r²SCAN run on glassy InGaZnO4, In atom (with a share of the trapped electrons; neighbours O at 2.10, 2.14, 2.17 and 2.38 Å; nearest metal In at 2.80 Å; 2.7 Å from the defect) at interstitial H (charge -1; as a hydroxyl; nearest metals Zn at 2.2 Å, Ga at 2.4 Å, Ga at 2.6 Å, In at 2.7 Å and Ga at 3.1 Å) (remark: a learned potential made the glass; the structure isn't a minimum in HSE06; metals trap two of the electrons, and in HSE06 such forms are almost never as stable as charge +1; includes a lasting rearrangement of the glass) finished: increase in s-electron count within the atomic sphere relative to the same atom without the defect = 0.09